| formula | symmetry | system | functional | remark | result | expt. |
|---|---|---|---|---|---|---|
| monoclinic Al6 Ir1 Rh5 | C2/m | Zn-for-Al substitution (next to 2 Ir and 6 Rh), 1-in-18 replacement | r2SCAN | - | energy of substitution 0.9 eV | - |
| monoclinic ordered Sc₀.₂₅Ga₀.₂₅Al₀.₂₅In₀.₂₅N | Pm | - | PBEsol | - | static dielectric constant κ 11 | - |
| monoclinic ordered In₀.₆Ga₀.₄P₀.₂As₀.₈ | Cm | - | SevenNet-l3i5 (machine-learned potential) | - | wavenumber of the lowest-lying optical phonon at the Brillouin zone centre (negative if imaginary) 55.84 cm-1 | - |
| trigonal Al3 Pt2 Y1 | P3̄m1 | Sn-for-Al substitution, 1-in-27 replacement | HSE06 | doubtful: it includes the strain energy of another functional's geometry | energy of substitution 1.0 eV | - |
| chalcopyrite copper indium selenide | I4̄2d | Y-for-In substitution, 1-in-8 replacement | r2SCAN | - | calculated largest E_g near the Fermi energy 0.224 eV; calculated E_gap (HOMO-LUMO) 0.224 eV | undoped CuInSe2 (chalcopyrite, I-42d): band gap = 1.0 eV (298 K) |
| In2GaAs2Sb | P-3m1 | - | PBEsol | - | stiffness matrix element C33 92.41 GPa; stiffness matrix element C44 38.81 GPa; ν_H 0.334; polycrystalline longitudinal sound velocity 3.806 km s⁻¹; transverse acoustic velocity v_T in polycrystalline form 1.900 km s⁻¹; Debye temperature derived from elastic moduli 223.8 K | - |
| hexagonal titanium(IV) telluride | P6₃mc | ultrathin sheet, 3-layer slab | vdW-DF-cx | - | mean density of states in a window of roughly ±0.2 eV centred on E_F 0.497 states/eV per atom | - |
| Fe2 La1 Si1 | - | (112̄0) thin film, about 8 Å thick, orientation given in the ordered crystal's axes, with nickel in place of the outermost iron | HSE06 | - | net magnetization 0.7 μ_B/atom | - |
| tetragonal Au1 La2 Rh2 | P4/mbm | (100) surface, thickness t = 3.7 Å | r2SCAN | - | average distance from each atom to its closest neighbor 2.625 Å; slab thickness between the outermost nuclei 2.178 Å; minimum interatomic distance 2.614 Å | - |
| tetragonal titanium monosulphide | I4₁md | (100) surface, thickness t = 11.2 Å | r2SCAN+D3(BJ)-ATM | - | conduction band minimum below the vacuum level 4.4 eV | - |
| Ba2LaNbO6 | C2/m | Bi substituting for Nb, 1 in 4 | r2SCAN | - | energy of substitution 7.0 eV | - |
| cubic Co1 Pt1 Si1 | F4̄3m | (110) surface, thickness t = 5.8 Å | PBEsol | - | net magnetization 0.2 μ_B/atom | - |
| rhombohedral Mg4 N8 Nb3 Zr1 | R3̄m | neutral Mg monovacancy (site 1 of 2), 32 atoms per supercell | optB86b-vdW | doubtful: the average over energy may be far from the value at the Fermi level itself, and can even change the other way | mean density of states in a window of roughly ±0.4 eV centred on E_F 0.242 states/eV per atom | - |
| TiCo | Pnma | (100) surface, 13.0 Å film | HSE06 | - | calculated electronic band gap 0.0 eV | bulk TiCo (Pm-3m): band gap = 0 eV (a metal, no gap) |
| orthorhombic gadolinium orthochromite | - | Cl-for-O substitution (4-fold site), 1-in-24 replacement | EV93 | not the ground state; doubtful | total magnetization of the cell 80.15 Bohr magnetons; highest spin moment of any atom 6.765 Bohr magnetons | - |
| L12 VCo₃ | - | Ru-for-vanadium substitution, 1-in-8 replacement | rev-vdW-DF2 | - | mean density of states in a window of roughly ±0.4 eV centred on E_F 1.089 states/eV per atom | - |